Crystal & Case & Theory & Remark & Average bond length in cation layer 1 from the surface (averaged over both surfaces) [Å] & Average bond length in cation layer 2 from the surface (averaged over both surfaces) [Å] & Average bond length in cation layer 3 from the surface (averaged over both surfaces) [Å] & Average bond length in cation layer 4 from the surface (averaged over both surfaces) [Å] \\
\hline
vacuum-separated Hf0.5Zr0.5O2 (101) slab containing 8 cation layers and constructed from the monoclinic structure (space group P21/c) & Hf and Zr in alternate planes, with 2 H2O taken up on each face per 41 Å² cell & r²SCAN+rVV10 & not checked against measurements & 2.080 & 2.138 & 2.131 & 2.133 \\